Sb8Te3 (R-3m) by r2SCAN+rVV10 => heat of formation -0.1 eV atom⁻¹
Sr14Sn3As12 (R3) by r2SCAN+rVV10 => heat of formation -1.2 eV atom⁻¹
Sc0.25Dy0.75AlO3 (Pnma), random solid solution by r2SCAN => heat of formation -3.6 eV atom⁻¹
LuNiO3 (Imma) by r2SCAN => heat of formation -2.4 eV atom⁻¹
Ta4Sr5O15 (P-3c1) by r2SCAN => heat of formation -3.3 eV atom⁻¹
Nb2Al0.5Ga0.5C (P63/mmc), random solid solution by r2SCAN => heat of formation -0.6 eV atom⁻¹
Mn2TeSe3 (Pm) by r2SCAN+rVV10 => heat of formation -0.6 eV atom⁻¹
TaTiSe4 (P2/m) by r2SCAN+rVV10 => heat of formation -1.1 eV atom⁻¹
Fe1.5Cu1.5Sn (P63/mmc), random solid solution by r2SCAN => heat of formation 0.1 eV atom⁻¹
Hg2BiTlBr8 (P-1) by r2SCAN+rVV10 => heat of formation -0.7 eV atom⁻¹
SrZr0.75Ru0.25O3 (Pnma), random alloy by r2SCAN => heat of formation -3.2 eV atom⁻¹
GaSrBa (I4mm) by r2SCAN+rVV10 => heat of formation -0.3 eV atom⁻¹
Cd3RbBr7 (C2/m) by r2SCAN+rVV10 => heat of formation -1.2 eV atom⁻¹
Ti3GeO7 (P21/m) by r2SCAN => heat of formation -2.9 eV atom⁻¹
Sc0.75Hf0.25CoGe (Pnma), random alloy by r2SCAN => heat of formation -0.7 eV atom⁻¹
(Sr0.625Ca0.375)2SiO4 (P21/c), random solid solution by r2SCAN => heat of formation -3.3 eV atom⁻¹